First-principles data

MACE-MPA-0 (machine-learned potential) run on AuCd₃ (Pm3̄m, No. 221), -1.6% (001) biaxial strain finished: elastic strain energy = 2.428 meV atom⁻¹, half-trace of the in-plane stress tensor (compression negative) = -1.242 GPa
PBE+U run on Li₂Ni₃NbO₈ (P6₃mc, No. 186) finished: largest local spin magnetic moment μ_spin = 1.400 Bohr magnetons
HSE06@PBE run on NiAs-type magnesium telluride (P6₃/mmc, No. 194) finished: calculated bandgap energy = 1.49 eV; vs measured: MgTe (phase not stated): band gap 3.6 eV
LDA run on HfTaC₂ (P4/mmm, No. 123) (remark: without LO-TO splitting) finished: top zone-centre optical mode = 659 cm-1
PW91 run on TiNb (Pm3̄m, No. 221) (remark: doubtful: it includes the strain energy of another functional's geometry) finished: energy difference ΔE with respect to the Cmmm ordered configuration = 40.34 meV atom⁻¹
PBEsol run on NbS2, sheet finished: mean 2D Young's modulus = 91.44 N/m
optB88-vdW run on ZrTaGe₂Si₂ (C2, No. 5) finished: atomic volume = 16.8 Å^3/atom
r2SCAN run on ZnCdBi₄O₁₂ (Pm, No. 6) (remark: doubtful: the gap is so narrow that the bands may be crossed or inverted) finished: calculated bandgap energy = 0.14 eV
PBE+U run on NaCdCoF₆ (P321, No. 150) finished: atomic volume = 13.6 Å^3/atom
GFN1-xTB (tight binding) run on Co3PtSi8 (Cmmm), at 4 GPa finished: atomic volume = 14.2 Å^3/atom
CHGNet 0.3.0 (machine-learned potential) run on orthorhombic tridymite (silicon(IV) oxide) (C222₁, No. 20), uniaxial strain ε = +3% along [010] finished: elastic strain energy = 1.731 meV atom⁻¹, applied uniaxial stress (σ > 0 for tension) = 1.127 GPa
GW (G₀W₀@PBE) run on HfSSe (P3m1, No. 156), strained +3% in shear between [11̄00] and [112̄0] finished: calculated bandgap energy = 1.12 eV